First-principles data

Formula & System & Functional & Remark & Harmonic wavenumber [cm-1] \\
\hline
α-cristobalite SiO$_2$(101) surface with 4.9 single silanol groups per nm² & band of the skeletal bend at SiH bonded to two N and O (mixed with the skeletal bend at N bonded to two C, Hf and Si; one mode per cell) at the reacting site after the step Hf-O-H* + SiH(NMe2)3 → Hf-O-SiH(NMe2)2* + HNMe2 (earlier: HfCl4 binds at O-H and loses Cl as HCl, then H2O replaces the grafted group's Cl with OH, releasing HCl (three times)), 1.6 nm² cell & DFT (PBEsol) & such values missed their lab check in r2SCAN+rVV10; the product may have lower forms & 460 \\